## CoPt5 (space group Amm2), neutral O interstitial, 36-atom cell
GGA-PBEsol results
near-Fermi-level density of states (DOS, window half-width ≈ 0.4 eV): 1.340 states/eV per atom
spin polarisation near the Fermi level: -28.62 %
largest on-site spin moment: 2.099 Bohr magnetons

## La<sub>4</sub>PdSn<sub>3</sub> (space group #25), neutral Sn-on-La antisite (next to 2 La, 2 Pd and 5 Sn), 32-atom simulation cell
HSE06 results
near-Fermi-level density of states (DOS, window half-width ≈ 0.4 eV): 0.651 states/eV per atom

## TiMo<sub>2</sub>TaSe<sub>8</sub> (space group #25), Bi-on-Mo substitution (site 2 of 2), 1-in-8 replacement
HSE06 results
near-Fermi-level density of states (DOS, window half-width ≈ 0.4 eV): 0.280 states/eV per atom

## TiRh<sub>2</sub>Fe (space group #12)
BLYP results
near-Fermi-level density of states (DOS, window half-width ≈ 0.4 eV): 1.105 states/eV per atom
spin polarisation near the Fermi level: -21.78 %
largest on-site spin moment: 2.395 Bohr magnetons

## CaY<sub>2</sub>ZrP<sub>4</sub> (space group #10), Nb-on-Zr substitution, 1-in-4 replacement
vdW-DF2 results
near-Fermi-level density of states (DOS, window half-width ≈ 0.4 eV): 0.195 states/eV per atom

## Mo<sub>2</sub>Ru<sub>2</sub>CN (space group #6), neutral N-on-Ru antisite (next to 2 C and 1 N), 36-atom simulation cell
r²SCAN results
near-Fermi-level density of states (DOS, window half-width ≈ 0.4 eV): 0.588 states/eV per atom

## HoPt2 (space group Fd-3m)
GGA-PBEsol results
near-Fermi-level density of states (DOS, window half-width ≈ 0.4 eV): 2.112 states/eV per atom
spin polarisation near the Fermi level: -71.65 %
largest on-site spin moment: 3.562 Bohr magnetons

## HgSb2 (space group P-3m1), neutral Hg vacancy, 27-atom cell
BEEF-vdW results
remark: doubtful
near-Fermi-level density of states (DOS, window half-width ≈ 0.4 eV): 0.310 states/eV per atom

## Ti<sub>4</sub>MoRh<sub>11</sub> (space group #38), dopants close together
GGA-PBEsol results
near-Fermi-level density of states (DOS, window half-width ≈ 0.4 eV): 0.835 states/eV per atom
pair binding energy (negative = bound): 0.072 eV

## Sc3PTe (space group P21/m), Se substituting for Te, 1 in 6
mBEEF results
near-Fermi-level density of states (DOS, window half-width ≈ 0.4 eV): 0.721 states/eV per atom

## HfNb<sub>2</sub>TiO<sub>8</sub> (space group #6), N-on-O substitution (site 1 of 8), 1-in-16 replacement
HSE06 results
remark: doubtful
near-Fermi-level density of states (DOS, window half-width ≈ 0.4 eV): 0.119 states/eV per atom

## MoCoGe<sub>4</sub> (space group #26)
r²SCAN+rVV10 results
near-Fermi-level density of states (DOS, window half-width ≈ 0.4 eV): 0.375 states/eV per atom

## Y<sub>3</sub>MoC<sub>3</sub> (space group #63), La-on-Y substitution (site 1 of 2), with 8.33% lanthanum
HSE06 results
near-Fermi-level density of states (DOS, window half-width ≈ 0.4 eV): 0.320 states/eV per atom

## Hf<sub>3</sub>PtS<sub>4</sub>Te<sub>4</sub> (space group #10), neutral S interstitial, 24-atom simulation cell
LDA results
near-Fermi-level density of states (DOS, window half-width ≈ 0.4 eV): 0.269 states/eV per atom

## A15 V<sub>3</sub>Pd
optB88-vdW results
near-Fermi-level density of states (DOS, window half-width ≈ 0.4 eV): 1.375 states/eV per atom

## YScMn<sub>2</sub>CSi<sub>2</sub> (space group #8), Ni-on-Mn substitution (site 1 of 2), 1-in-8 replacement
HSE06 results
near-Fermi-level density of states (DOS, window half-width ≈ 0.4 eV): 0.412 states/eV per atom
spin polarisation near the Fermi level: 12.03 %
total spin magnetic moment of the cell: 18.31 Bohr magnetons
largest on-site spin moment: 2.892 Bohr magnetons

## Mo<sub>5</sub>Ge<sub>3</sub>C (space group #193), neutral Ge vacancy, 36-atom simulation cell
GGA-PBEsol results
near-Fermi-level density of states (DOS, window half-width ≈ 0.4 eV): 0.778 states/eV per atom

## FeIr<sub>9</sub>Rh<sub>2</sub> (space group #123), Pt-on-Rh substitution, 1-in-8 replacement
r²SCAN results
near-Fermi-level density of states (DOS, window half-width ≈ 0.4 eV): 1.002 states/eV per atom
spin polarisation near the Fermi level: 9.25 %
total spin magnetic moment of the cell: 14.63 Bohr magnetons
largest on-site spin moment: 3.276 Bohr magnetons

## Fe11Co (space group P-6m2), Al substituting for Fe (site 6 of 6), 9.09% Al
PBEsol+SOC results
near-Fermi-level density of states (DOS, window half-width ≈ 0.4 eV): 1.322 states/eV per atom
total spin magnetic moment of the cell: 26.52 Bohr magnetons
largest on-site spin moment: 2.605 Bohr magnetons
max. abs. orbital moment on a single atom: 0.093 Bohr magnetons

## Au<sub>4</sub>AlP<sub>10</sub> (space group #160), neutral Au vacancy (4-fold site), 30-atom simulation cell
GGA-PBEsol results
near-Fermi-level density of states (DOS, window half-width ≈ 0.4 eV): 0.271 states/eV per atom

## Sr<sub>2</sub>Zn<sub>3</sub>Al<sub>4</sub>Si (space group #115), neutral Si-on-Zn antisite (4-fold site), 30-atom simulation cell
r²SCAN results
near-Fermi-level density of states (DOS, window half-width ≈ 0.4 eV): 0.284 states/eV per atom

## InB<sub>3</sub>P<sub>2</sub>As<sub>2</sub> (space group #38)
r²SCAN+D4 results
remark: doubtful: the average over energy may be far from the value at the Fermi level itself, and can even change the other way
near-Fermi-level density of states (DOS, window half-width ≈ 0.4 eV): 0.041 states/eV per atom

## La2Zn6SiGe (space group Amm2)
r²SCAN results
near-Fermi-level density of states (DOS, window half-width ≈ 0.4 eV): 0.264 states/eV per atom
VRH shear modulus G: 56.60 GPa
Young's modulus (Voigt–Reuss–Hill average): 138.4 GPa
ΔH<sub>mix</sub> relative to LaZn<sub>3</sub>Si (I4mm) and LaZn<sub>3</sub>Ge (I4mm): -0.052 meV per atom
Hill-averaged Poisson ratio: 0.222
polycrystalline longitudinal sound velocity: 4.851 km s⁻¹

## Sc2TiPt9 (space group P4/mmm)
LDA results
near-Fermi-level density of states (DOS, window half-width ≈ 0.4 eV): 0.520 states/eV per atom

## Mn8FeNi3As4 (space group P-43m)
r²SCAN results
near-Fermi-level density of states (DOS, window half-width ≈ 0.4 eV): 0.417 states/eV per atom
spin polarisation near the Fermi level: 49.79 %
largest on-site spin moment: 3.224 Bohr magnetons

## CaLaIr (space group #62), Sr-on-Ca substitution, 1-in-8 replacement
r²SCAN results
near-Fermi-level density of states (DOS, window half-width ≈ 0.4 eV): 0.584 states/eV per atom

## Mg<sub>3</sub>Sc<sub>9</sub>O<sub>2</sub> (space group #164), Ni-on-Mg substitution (site 1 of 2), 1-in-6 replacement
HSE12s results
near-Fermi-level density of states (DOS, window half-width ≈ 0.4 eV): 0.676 states/eV per atom

## WAlO<sub>4</sub> (space group #65), In-on-W substitution, 1-in-4 replacement
r²SCAN results
remark: doubtful: a missing or small moment may come from starting with too little spin, or none
near-Fermi-level density of states (DOS, window half-width ≈ 0.4 eV): 0.122 states/eV per atom

## ZrRu<sub>6</sub>P<sub>4</sub> (space group #187), neutral P vacancy (6-fold site), 33-atom simulation cell
GGA-PBEsol results
near-Fermi-level density of states (DOS, window half-width ≈ 0.4 eV): 0.499 states/eV per atom

## SrZn<sub>5</sub> (space group #191), K-on-Sr substitution, 1-in-6 replacement
GGA-PBEsol results
near-Fermi-level density of states (DOS, window half-width ≈ 0.4 eV): 0.383 states/eV per atom

## TaMoN (space group #129), Ca-on-Ta substitution, 1-in-8 replacement
r²SCAN results
near-Fermi-level density of states (DOS, window half-width ≈ 0.4 eV): 0.253 states/eV per atom

## Hf<sub>4</sub>AlC<sub>2</sub>Se (space group #187), Br-on-Se substitution, 1-in-4 replacement
r²SCAN+SOC results
near-Fermi-level density of states (DOS, window half-width ≈ 0.4 eV): 0.242 states/eV per atom